Task: estimate the B2GP-PLYP-D3(BJ)//ωB97X-D3(BJ) result for the gas-phase dissociative electron attachment e⁻ + SiF3(StBu) → SiF3⁻ + StBu (remark: not checked against measurements).
Answer: thermodynamic threshold energy at 0 K 1.70 eV

Q: What does r2SCAN+rVV10 give for Sc_W in free-standing monolayer 2H-WSe₂ (remark: such values missed their lab check)?
A: The (1+/0) defect level above the top of the valence band is -0.18 eV, the (1+/0) defect level below the bottom of the conduction band is 1.88 eV, the absolute (+1/0) transition level (vacuum level = 0) is -5.52 eV, the (0/1−) defect level above the top of the valence band is 0.76 eV, the (0/1−) defect level below the bottom of the conduction band is 0.95 eV and the absolute (0/-1) transition level (vacuum level = 0) is -4.59 eV.

Task: estimate the r2SCAN+rVV10 result for (La, Ta):HfO₂, antipolar orthorhombic Pbca, La/(all cations) = 12.5%, Ta/(all cations) = 12.5% (stress-free, Hf₂₄La₄Ta₄O₆₄ SQS supercell, one configuration).
Answer: volume per cation 34.08 Å^3

Q: What does r2SCAN give for the 18 Ga atoms in amorphous 2:1:1 indium-gallium-zinc oxide (defect-free quenched configuration #1) (remark: such values missed their lab check; a learned potential made the glass)?
A: The overall mean magnitude of the ⁷¹Ga NMR quadrupolar coupling C_Q is 16.5 MHz, the mean gallium-71 quadrupolar coupling magnitude C_Q for the 11 atoms with 4 oxygen nearest neighbours is 16.8 MHz and the mean gallium-71 quadrupolar coupling magnitude C_Q for the 6 atoms with 5 oxygen nearest neighbours is 17.4 MHz.

Q: What does scalar-relativistic r2SCAN give for a pair of neutral Sn and Te atoms in vacuum (spin-polarized (unrestricted), lowest state found)?
A: The S² expectation value at an internuclear distance of 1.4 Å is 0.00, the S² expectation value at an internuclear distance of 1.5 Å is 0.00, the S² expectation value at an internuclear distance of 1.6 Å is 0.00, the S² expectation value at an internuclear distance of 1.8 Å is 0.00, the S² expectation value at an internuclear distance of 2 Å is 0.00 and the S² expectation value at an internuclear distance of 2.2 Å is 0.00.

Q: What does PBE0-D3(BJ)//ωB97X-D3(BJ) give for the gas-phase reaction CoCp(CO) + HOSiH2OSiH2OH → CoH(OSiH2OSiH2OH)Cp(CO) (second reactant: a molecular model of a pair of neighbouring silanols; surface modeled: silica) (remark: not checked against measurements; a proton relay through the neighboring OH wasn't searched, and can be far lower)?
A: The enthalpy of the singlet transition state relative to the separated reactants at 298 K is 84.1 kJ/mol.

Q: What does r2SCAN give for 3 H added to a Ga vacancy near the interface of a-HfO₂ deposited on a-InGa₃Zn₂O₈ (3.0 Å deep in a-InGa₃Zn₂O₈, measured from interface 1) (remark: one site in one model; includes a wider rearrangement of the stack; not checked against measurements)?
A: The binding energy of 3 H relative to free atoms (positive = bound), in charge state 0 before and after is 12.44 eV, the Eb relative to 3 free H atoms (positive if bound), EF at midgap of a-InGa₃Zn₂O₈ is 12.44 eV and the energy released on binding 3 free H atoms, for EF = E_CBM of amorphous InGa₃Zn₂O₈ is 11.17 eV.

Task: estimate the DD-PBE0 on HSE06 geometries result for a vacancy of Ga in zinc-blende GaAs in F-43m (charge -1, spin 1, about C3v symmetry) (remark: probably depends on the cell's size).
Answer: total arsenic spin population 1.69 electrons and total gallium spin population 0.30 electrons

Task: estimate the PBE0-D3(BJ)//ωB97X-D3(BJ) result for the reaction RuCl₂Br₂(g) + e⁻ → RuClBr₂⁺(g) + Cl⁻(g) + e⁻ (remark: not checked against measurements; a ground state's spin is unsure).
Answer: thermodynamic threshold energy at 0 K 8.13 eV

Q: What does r2SCAN+rVV10//rev-vdW-DF2 give for the reaction Ru(EtCp)* → Ru* + (EtCp)* on Ru(10-15) (remark: this method puts whole depositions too far uphill)?
A: The ΔE of reaction with adsorbates at infinite separation is 0.49 eV.

Q: What does scalar-relativistic r2SCAN give for a pair of neutral Rb and Os atoms in vacuum (lowest electronic state found, classical scattering, repulsive part of the potential, Os projectile on a stationary Rb target, lab-frame energy) (remark: not checked against measurements)?
A: The nuclear stopping cross-section εn at an incident energy of 323 eV is 687 eV Å², the nuclear stopping cross-section εn at an incident energy of 968 eV is 1350 eV Å², the nuclear stopping cross-section εn at an incident energy of 3226 eV is 2570 eV Å² and the nuclear stopping cross-section εn at an incident energy of 9677 eV is 4250 eV Å².

Q: What does r2SCAN+rVV10 give for the etch step (*Si)2SiF2 + H2O(g) → (*Si)SiF2(OH) + *SiH (H2O breaking the Si-Si back bond; once the site has reacted with 1 F2) on (111)-oriented silicon in which every top surface atom carries one F atom (1.15 nm² surface cell) (remark: an adsorbed atom starts beneath the surface; the saddle covers only a later part of the step)?
A: The μ⊥(TS) − μ⊥(initial surface) per cell, positive toward the vacuum is 0.45 e Å, the Hirshfeld charge of the reacting O in the TS is -0.11 e and the Hirshfeld charge of the reacting H in the TS is 0.15 e.

Q: What does LDA give for Pca2₁ HfO₂ with 6.25% In on cation sites, compensated by vacancies on 1.56% of O sites (stress-free, Hf₃₀In₂O₆₃ SQS supercell, one configuration) (remark: not checked against measurements)?
A: The bulk modulus K (VRH) is 234 GPa and the VRH shear modulus is 111 GPa.

Q: What does r2SCAN with a full core hole give for an O atom (of a hydroxyl; neighbours Ga at 1.95 Å (which has 4 O), Zn at 2.01 Å (4 O), In at 2.35 Å (5 O); H at 0.981 Å; 0.98 Å from the defect) at interstitial H (charge +1; as a hydroxyl; nearest metals Ga at 2.5 Å, Zn at 2.6 Å, Zn at 2.6 Å, Ga at 2.7 Å and In at 2.7 Å) in amorphous 1:1:2 indium-gallium-zinc oxide (convolved with a 1 eV broadening function, energies calibrated on the observed peak of ZnO) (remark: such values missed their lab check; a learned potential made the glass)?
A: The onset energy of the oxygen K-edge NEXAFS spectrum at the 0.25 Mb level is 534.38 eV, the absorption-weighted mean photon energy ⟨E⟩ at the O K edge from 528 to 548 eV is 539.50 eV, the O K-edge XAS peak position (1st of 2 peaks) is 536.1 eV and the hν at the 2nd of 2 O K-edge absorption maxima is 539.0 eV.

Task: estimate the ωB97M-V//r2SCAN+rVV10 result for HfCl4 adsorbed on a full inhibitor layer of butylphosphonic acid (bound by BuPO3H2 + OH* → PC4H10O3* + H2O; 0.7 per nm²) on methylated a-SiO₂ representing SiOCH, with surface densities of 2.8 nm⁻² for Si-CH₃ and 1.4 nm⁻² for OH (1.45 nm² supercell) (remark: not checked against measurements; one patch of a glass that a learned potential made; the slab may have a lower form).
Answer: adsorption energy for molecular (undissociated) adsorption, negative if favourable -1.77 eV

Q: What does rev-vdW-DF2 give for Rh(111) with adsorbed CF₃C(O)CC(CF₃)O?
A: The net Bader charge of the adsorbate is -0.83 e, the work-function difference between the surface with and without the adsorbate, one adsorbate per 1.57 nm² is 0.28 eV and the maximum harmonic vibrational wavenumber of the adsorbate is 1436 cm⁻¹.

Q: What does RPBE//rev-vdW-DF2 give for Ir(211) with adsorbed BN (remark: the same calculation in rev-vdW-DF2 missed its lab check)?
A: The formation energy taking BH₃(g), NH₃(g) and H₂(g) as reference states is -1.33 eV.

Task: estimate the ωB97X-D3(BJ) result for the gas-phase reaction Hf(CH₃O)₄ + HCl → Hf(CH₃O)₃Cl + CH₃OH.
Answer: Hf–Cl internuclear separation for the new bond in the first-listed product 2.38 Å, MBO of the newly formed Hf–Cl bond in product 1 0.97, first product's Hirshfeld charge on hafnium 0.82 e, r_H–O (new bond in product 2) 0.96 Å and Mayer bond index for the H-O bond formed in the second product 0.98

Task: estimate the r2SCAN+rVV10 result for the reaction Si-CH3 + HCl → Si-Cl + CH4 of one molecule with one Si-CH3 bond in porous organosilicate glass (SiCOH) with two methyl groups to three Si (modelled as Si27C18O45H54) (at one 1.84 Å bond picked for a low product, with the attacked Si bonded to 3 O and 1 C, and the leaving C to 3 H and 1 Si at angles of 110°, 111° and 111° to the bond) (remark: this method missed its lab check on reaction energies; the glass is a bond-switching model).
Answer: Gibbs free energy of reaction at 25 °C with the byproduct released to the gas phase and each gas at 1 bar -0.98 eV, Gibbs free energy of reaction at 400 °C with the byproduct released to the gas phase and each gas at 1 bar -0.94 eV and Gibbs free energy of reaction at 900 °C with the byproduct released to the gas phase and each gas at 1 bar -0.85 eV

Q: What does transition-state theory on rev-vdW-DF2//r2SCAN+rVV10 give for the reaction Mo(NtBu)2(NMe2)2 → Mo(NtBu)2(NMe2)* + NMe2* (Mo(NtBu)2(NMe2)2 = bis(tert-butylimido)bis(dimethylamido)molybdenum) at a full inhibitor layer of butylphosphonic acid (bound by BuPO3H2 → PC4H10O3* + ½ H2; 5.6 per nm²) on bare TiN(100) (1.78 nm² cell, gas at 10 Pa) (remark: not checked against measurements; a surface atom is drawn up, over an unknown barrier; from a constrained structure, not a true saddle; its electronic state is in doubt; the inhibitors move aside, over an unknown barrier; with estimated vibrations)?
A: The Arrhenius activation energy of the reaction from the adsorbed state at 250 °C is 9.64 eV, the lg(k/s⁻¹) for the reaction starting from the adsorbed state, 250 °C is -84.3 and the decadic logarithm of the reaction probability per incident molecule at 250 °C is -100.1.

Q: What does rev-vdW-DF2 with HSE06 band edges give for I on Si's site in FeSi-type RuSi in P213 (with the pure elements as reservoirs) (remark: an unsure finite-size correction; not checked against measurements)?
A: The formation energy with the Fermi level at midgap is 5.72 eV and the favored charge state for the Fermi level at the gap center is 2 e.

Task: estimate the DD-r2SCAN result for O on P's site next to P on In's site in zinc-blende InP in F-43m (in its lowest form at each charge).
Answer: minimum principal component of the elastic dipole tensor, charge state +1, Fermi level at the valence band maximum (positive for expansion) -18.5 eV, P2 (principal elastic dipole components ordered P1 ≤ P2 ≤ P3, positive = expansive), q = +1, EF = E_VBM -18.5 eV and largest principal value of the elastic dipole tensor in charge state +1 with the Fermi level at the VBM (positive for lattice expansion) 1.9 eV

Task: estimate the rev-vdW-DF2//r2SCAN+rVV10 result for the etch reaction ZnCl2(s) + 2 NMe3(g) → ZnCl2(NMe3)2(g) of solid ZnCl₂ in Pna21 (remark: only r2SCAN+rVV10 has a lab check's verdict).
Answer: overall reaction energy per atom removed -0.59 eV

Q: What does r2SCAN+rVV10 give for a free-standing cubic (P4̄3m) ZrO₂(111) slab with 5 cation layers (45 Å² surface cell, 1 HF added to each of the top and bottom faces) (remark: not checked against measurements; the film left that phase as it relaxed, and what it became depends on the search)?
A: The mean d(M–OH) for surface OH bonded to 2 cations is 2.25 Å and the mean Bader charge of surface μ_2-OH is -0.70 e.